[PBE0] MoW2O9 (Cmmm) (remark: doubtful: it includes the strain energy of another functional's geometry): ΔE_mix vs. P6/mmm WO3 and P6/mmm MoO3 = 1.110 meV per atom